| Crystal | System | Functional | Remark | Result |
|---|---|---|---|---|
| reaction Ru(dmbd)(CO)3* → Ru(CO)3* + dmbd* on Ru(0001) precovered with 7.5 O per nm² | 1.59 nm² cell, dmbd: 2,3-dimethylbutadiene | harmonic transition-state theory on RPBE//rev-vdW-DF2 | a lower path may have been missed; only an estimate, as no saddle converged; may be too fast, as any rise to the separated fragments isn't counted | log10 of the reaction probability per collision from the gas (300 °C, if the layer doesn't block it) -17.2 |
| the reaction N2H4* → 2 NH2* on Mo(110) precovered with 1.7 (CH3)3CN per nm² | 1.75 nm² cell | harmonic transition-state theory on optB88-vdW//rev-vdW-DF2 | the same calculation in rev-vdW-DF2 missed its lab check on clean surfaces' barriers; any barrier to entering the layer is left out | log10 of the reaction probability per collision from the gas (300 °C, if the layer doesn't block it) 0.0 |
| reaction Cu(iPr-amd)* → Cu* + iPr-amd* on Al-terminated θ-CuAl2(001) precovered with 21.9 Cu per nm² | 1.83 nm² cell, iPr-amd: N,N'-diisopropylacetamidinate | harmonic transition-state theory on RPBE//rev-vdW-DF2 | the saddle has no imaginary mode on a rigid slab; the surface itself rearranges; counts from the reactant's rearranged layer; the layer is metastable; may be too fast, as any rise to the separated fragments isn't counted | log10 of the reaction probability per collision from the gas (300 °C) 0.0 |
| surface reaction SiH₄* → SiH₃* + H* over Rh(111) in the presence of 1.3 adsorbed acac groups per nm² | 1.57 nm² cell, acac: acetylacetonate | harmonic transition-state theory on RPBE//rev-vdW-DF2 | the path may rise further; only an estimate, as no saddle converged; further bonds break past the saddle | log10 of the reaction probability per collision from the gas (300 °C, if the layer doesn't block it) -3.6 |
| N₂H₄* → NH₂NH* + H* on Ir(111) precovered with 13.6 F/nm² | supercell area of 1.03 nm² | harmonic transition-state theory on RPBE//rev-vdW-DF2 | any barrier to entering the layer is left out | log10 of the reaction probability per collision from the gas (300 °C, if the layer doesn't block it) 0.0 |